First-principles data

Within LAK on r²SCAN geometries, an In atom (bonded to 6 O; 3.98 Å from the defect) at an O vacancy (charge 0; the missing O was bonded to 3 In; nearest metals In at 1.9 Å, In at 2.4 Å, In at 3.1 Å, In at 3.7 Å and In at 3.8 Å) in amorphous In2O3 (remark: such values missed their lab check, which had only other elements; a learned potential made the glass; the structure isn't a minimum in HSE06; it may ionize in a larger cell; includes a lasting rearrangement of the glass) is found to have a nuclear quadrupole interaction constant C_Q(¹¹⁵In) of -156 MHz.
An Al atom (bonded to 5 O at 1.81 to 1.99 Å; 4.9 Å into the amorphous Al2O3 from the interface) in a stack of amorphous Al2O3 on amorphous In3GaZn2O8 was studied in r²SCAN ΔSCF on HSE06 geometries (remark: atoms' shifts narrowly missed their lab check; one small model of the interface; the frozen core made Al's shifts 12% off in test molecules), where its core-level shift (CLS) of Al 2p from its mean binding energy at interior sites of the amorphous Al2O3 equals 0.36 eV.
Within rev-vdW-DF2, the reaction SiHI3* → SiHI2* + I* on Si-terminated CoSi2(111) (remark: this method missed its lab check) is found to have an intrinsic activation energy of the surface step, from the adsorbed reactant of 0.37 eV and a transition-state energy relative to the gas-phase reactant of -0.29 eV.
Within rev-vdW-DF2//r²SCAN+rVV10, the reaction RuO4 → RuO3* + O* at a full inhibitor layer of acetylacetone (enol) (bound by Hacac → C5H7O2* + ½ H2; 2.5 per nm²), less one molecule per cell, on bare Ru(0001) (1.57 nm² cell) (remark: not checked against measurements; other bonds change too) is found to have an E(adsorbed products) − E(separated reactants) of -5.39 eV.
hydrogen-occupied oxygen vacancy (one H) in a-In-Ga-Zn-O, metal atomic ratio In:Ga:Zn = 1:1:2 (averaged over 4 sites coordinated by 2 Ga and 1 Zn, EF at the CBM, referenced to ½O2 and ½H2) was studied in HSE06 (remark: a learned potential made the glass; not checked against measurements), where its E_form, charge state +1 equals 3.48 eV.
the reaction Mo(Cp)* → Mo* + (Cp)* on Mo(321) was studied in RPBE//rev-vdW-DF2 (remark: this method puts whole depositions too far uphill), where its ΔE of reaction with adsorbates at infinite separation equals -0.66 eV.
rearranged OH-terminated amorphous InGaZnO4 after adsorption of 3.4 HCl/nm² (1.16 nm² supercell) was studied in r²SCAN+rVV10 (remark: a rebuilt layer, which a real surface needn't reach; one patch of a glass that a learned potential made), where its number of cleaved back bonds in the supercell equals 4.
Scandium-site silicon (Si_Sc) in scandium trialuminide (space group Pm-3m) was studied in optB86b-vdW on r²SCAN geometries (remark: not checked against measurements), where its Si impurity formation energy, referenced to bulk Si and bulk Sc equals 3.28 eV.
Within HSE06 on r²SCAN+rVV10 geometries, AlN in the flat-layer P6_3/mmc-type hexagonal structure (planarity imposed), with Mg on 4.17% and Sn on 4.17% of cation sites (0 GPa, Al44Mg2Sn2N48 quasirandom supercell, single configuration) (remark: not checked against measurements) is found to have a total energy difference with respect to the wurtzite phase of 222.4 meV per formula unit.
The reaction O-H* + WCl5 → O-WCl4* + HCl at a full inhibitor layer of bis(dimethylamino)dimethylsilane (bound by SiMe2(NMe2)2 + H* → SiC4H12N* + C2H7N; 1.8 per nm²) on amorphous Al2O3 with 7.2 OH per nm² (1.11 nm² cell) was studied in rev-vdW-DF2//r²SCAN+rVV10 (remark: not checked against measurements; one patch of a glass that a learned potential made; the slab has a lower form), where its E(adsorbed products) − E(separated reactants) equals -0.74 eV and its energy of the separated products relative to the separated reactants equals -0.79 eV.
Within r²SCAN-D4//ωB97X-D3(BJ), the ionizing electron–PH(OH) collision in the gas phase that yields the PH cation, a neutral OH fragment and 2 free electrons (remark: not checked against measurements) is found to have a thermochemical reaction threshold ΔE(0 K) of 14.11 eV.
The reaction Ru(dmbd)(CO)3 → Ru(dmbd)(CO)2* + CO (neutral ligand's displacement; dmbd = 2,3-dimethylbutadiene) on β-Si3N4(0001), surface coverage 6.0 NH2 nm⁻² and 6.0 NH nm⁻² (1.50 nm² supercell) was studied in r²SCAN+rVV10, where its ZPE contribution to the surface reaction barrier Ea, referenced to the adsorbed reactant equals -0.02 eV, its ΔE_ZPE of the TS with respect to the separated reactants equals -0.01 eV, its ZPE(adsorbed state before reaction) − ZPE(separated reactants) equals 0.00 eV and its zero-point vibrational energy (ZPVE) correction to the reaction energy between separated reactants and separated products equals -0.05 eV.
Within RPBE//rev-vdW-DF2, the dissociation of adsorbed SiBr3Cl into adsorbed SiBr2Cl and adsorbed Br on the Si-terminated (021) surface of C49-TiSi2 (indexed with a < c < b) (remark: not checked against measurements) is found to have a ΔE of reaction with adsorbates at infinite separation of -0.79 eV.
Within DLPNO-CCSD(T)/CBS//B3LYP-D4 plus ωB97M-V/SMD solvation, the reaction of the SiO2 model cluster Si(OH)F2-OSiH3 with two molecules of HF in water that breaks the Si–O bond (3 extra explicit H2O, [preassociated etchant] = 1 M, associative mechanism) (remark: this method missed its lab check) is found to have a Gibbs free energy of the reactant complex relative to the separated reactants at 25 °C of 40.5 kJ/mol, a ΔG_TS1 relative to the sum of the isolated reactants (Si–F bond making, T = 25 °C) of 47.0 kJ/mol, a Gibbs free energy of the first intermediate (adduct) relative to the separated reactants at 25 °C of 24.0 kJ/mol, a Gibbs free energy change from the isolated reactants to the second transition state (involving 2 H transfers) at 25 °C of 39.3 kJ/mol, a second-intermediate free energy referenced to the free reactants (adduct, 25 °C) of 33.9 kJ/mol and a Gibbs energy of the fourth transition state relative to the separated reactants (Si-F forms and H transfer, 25 °C) of 33.6 kJ/mol.
the ligand redistribution IrF6(g) + SiCl4(g) → IrClF5(g) + SiCl3F(g) was studied in PW6B95-D3(BJ)//ωB97X-D3(BJ) (remark: not checked against measurements; strong spin-orbit coupling is left out), where its transition-state enthalpy at 298 K (relative to the separated reactants, quartet path, step 2 of 2) equals 80.2 kJ/mol.
Within r²SCAN+rVV10, the reaction O-HfCl3* + iPrOH → O-HfCl2(OiPr)* + HCl (co-reactant's ligand exchange; following O-H* + HfCl4 → O-HfCl3* + HCl; the grafted Hf is bonded to one O and one OH of the surface) on α-cristobalite SiO2(101) with 4.9 single silanols per nm² (1.63 nm² cell) (remark: not checked against measurements) is found to have a binding energy before reaction (negative if bound) of -1.24 eV, an overall reaction energy, from separated reactants to separated products of 0.01 eV, an overall reaction energy at the best site found, separated reactants to separated products of -0.10 eV, a reaction energy to the adsorbed product state, referenced to the separated reactants, before desorption of -0.35 eV and a product desorption energy of 0.35 eV.
Within LAK ΔSCF on r²SCAN geometries, a Ga atom (with a share of the trapped electrons; neighbours O at 1.88, 1.90 and 1.96 Å; nearest metal Ga at 2.43 Å; 3.1 Å from the defect) at interstitial H (charge -1; as a hydroxyl; nearest metals Ga at 2.4 Å, In at 2.6 Å, Ga at 2.9 Å, Ga at 3.0 Å and Ga at 3.1 Å) in amorphous In-Ga oxide (In:Ga = 1:1) (remark: not checked against measurements; a learned potential made the glass; metals trap two of the electrons, and in HSE06 such forms are almost never as stable as charge +1; includes a lasting rearrangement of the glass; without the cell's charged background, about 0.2 eV higher per unit of positive charge) is found to have a Ga 2p binding energy relative to the average for gallium in the defect-free film of -0.43 eV.
Within rev-vdW-DF2, the reaction TiCpCl2* → TiCl2* + (Cp)* on N/Ti-terminated TiN(100) (remark: this method missed its lab check; DFT didn't follow the whole path) is found to have an intrinsic activation energy of the surface step, from the adsorbed reactant of 1.23 eV.
Within B2GP-PLYP-D3(BJ)//ωB97X-D3(BJ), Ir(O2CH)(g) dissociating to Ir(g) and O2CH(g) (remark: not checked against measurements; a ground state's spin is unsure) is found to have a D_0 of 3.27 eV.
gaseous SnMe2(OMe) (name: methoxodimethyltin) was studied in binary-encounter-Bethe (BEB) theory on Hartree-Fock orbitals with an ωB97M-V threshold (remark: not checked against measurements), where its maximum total ionisation cross section by electron impact equals 14.2 Å² and its peak position of the electron-impact ionization cross section equals 72 eV.
the NiI⁺ + H dissociation channel of the isolated, rearranged NiHI⁺ ion was studied in ωB97M-V//ωB97X-D3(BJ) (remark: not checked against measurements; a ground state's spin is unsure), where its ΔE_diss(0 K) equals 2.75 eV.
single Ru atom on S-deficient freestanding monolayer 1H-MoS2, two neighbouring S atoms removed from the top surface was studied in RPBE on r²SCAN+rVV10 geometries (remark: not checked against measurements; from below, a trap on the path costs more to leave), where its ΔE‡ for downward passage through the sheet, relative to the landing site on the upper face equals 2.85 eV and its activation energy for passing through the sheet from below, starting from the landing site equals 1.04 eV.
Within HSE06, a C dangling bond (backed by three Si, a C adatom over a second-layer C) near the interface of SiO2 on the polar faces of 4H-SiC (0.4 Å into the amorphous SiO2 from interface 1, the Si face, (0001), of 4H-SiC against SiO2) (remark: one site in one model; this method missed its lab check) is found to have a defect level (+1/0) above EV of 4H-SiC of 2.48 eV, an ε(+1/0) relative to the conduction band minimum of 4H-SiC, measured downward of 0.65 eV, a thermodynamic charge-state transition energy (+1/0) measured from the valence band top of amorphous SiO2 of 4.68 eV and a trap level (+1/0) below EC of a-SiO2 of 2.79 eV.
the gas-phase F-loss channel [AsO2F]⁺ → [AsO2]⁺ + F was studied in ωB97M-V//ωB97X-D3(BJ) (remark: not checked against measurements), where its ΔE_diss(0 K) equals 2.06 eV.